Calculated properties

CsKAuBi (Ama2)
functional: PET-OMAD-S (machine-learned potential)
formation energy: -0.4 eV/atom

CuNbPd2 (P4/mmm)
functional: TPSS
remark: doubtful: a missing or small moment may come from starting with too little spin, or none
magnetic moment: 0.0 μB/atom

HfTiAg (P4/nmm)
functional: r2SCAN meta-GGA
volume: 19 Å³/atom

AsCd2O6Y (R3)
functional: GAM
hole mass (harmonic mean over directions): 3.204 m_e

Br2La (R3m), -1.2% biaxial strain parallel to (0001)
functional: r2SCAN+D3(BJ)
strain normal to the (0001) plane: 0.849 %

AuInTe4 (C2/m), -1.5% biaxial strain parallel to (001)
functional: DFT (PBEsol)
remark: without LO-TO splitting
highest zone-center phonon: 158 cm-1

InSc2Zr (P4/mmm), -2% biaxial strain parallel to (001)
functional: r2SCAN meta-GGA
volume: 23 Å³/atom

FeHf2Mn3 (R-3m)
functional: HSEsol
computed band gap: 0.0 eV

scheelite-type CaO4W
functional: HSE06 hybrid DFT
computed band gap: 5.3 eV

Cu2LaS4Y (P-3m1), +0.75% biaxial strain parallel to (11-20)
functional: HSE06 hybrid DFT
computed smallest direct gap: 3.336 eV

Cu2NiPbO4 (P2/m)
functional: DFT (PBEsol)
remark: not the ground state
bulk modulus: 123 GPa

Ag2ThBr6 (P-31m)
functional: DFT-LDA
computed band gap: 2.4 eV

Zr2Zn2Sn (Cmmm)
functional: HSE06 hybrid DFT
volume: 19 Å³/atom

La2Ni2Rh (Immm)
functional: PET-OMat-S (machine-learned potential)
formation energy: -0.5 eV/atom

Ag4Cu4Ge (I4/mmm)
functional: r2SCAN-L
remark: doubtful: it includes the strain energy of another functional's geometry
energy of mixing from Cu8Ge and Ag8Ge in the I4/mmm structure: 107.4 meV/atom

Ag2BGaO4 (I-4), +1.5% biaxial strain parallel to (001)
functional: N12-SX
volume: 11 Å³/atom

LiRuCl6 (R-3)
functional: HSE06 hybrid DFT
remark: not the ground state
magnetic moment: 0.4 μB/atom

In4GaP3As2 (R3m)
functional: DFT (PBEsol)
formation energy: -0.2 eV/atom

Li2O4PTl (I-42m), uniaxial strain ε = -1.5% along [100]
functional: LDA+SOC
energy relative to the unstrained cell: 0.461 meV/atom
uniaxial stress, positive in tension: -0.838 GPa

F (I4/m)
functional: DFT-LDA
volume: 12 Å³/atom

Mg4PdAu3Al2 (C2)
functional: r2SCAN meta-GGA
volume: 18 Å³/atom

ZrTiCu (Imma)
functional: r2SCAN meta-GGA
formation energy: 0.0 eV/atom

BeTe4Zn3 (P-43m)
functional: r2SCAN meta-GGA
volume: 27 Å³/atom

Au4LaPd2 (I4/mmm)
functional: PET-MAD-S 1.6 (machine-learned potential)
formation energy: -0.5 eV/atom

CaLa2NPt (P4/mmm)
functional: HSE06 hybrid DFT
volume: 24 Å³/atom

As4BeMgSn2 (I-4)
functional: PET-OMat-S+D3(BJ) (machine-learned potential)
remark: without LO-TO splitting
highest zone-center phonon: 512 cm-1

RhSn2 (I4/mcm), in the CoSn2 lattice
functional: DFT (PBEsol)
resistivity at 300 K: 13 μΩ cm

In2Ni (Fm-3m)
functional: DFT (PBEsol)
bulk modulus: 93 GPa

Al3Ta2 (P4/m)
functional: DFT (PBEsol)
resistivity from phonons at 300 K (in the basal plane): 28.11 μΩ cm
resistivity from phonons at 300 K (along c): 22.64 μΩ cm
electron-phonon coupling constant λ: 0.440
electrons' mean free path at 300 K: 5.783 nm

ordered Sn0.125Si0.875 (P-4m2), +2.4% biaxial strain parallel to (001)
functional: DFT (PBEsol)
energy relative to the unstrained cell: 10.85 meV/atom
mean in-plane stress, positive in tension: 3.246 GPa

CdAl4As4Se (R3m)
functional: DFT (PBEsol)
static dielectric constant: 12

Hf2GeN4 (I-42d)
functional: r2SCAN meta-GGA
volume: 13 Å³/atom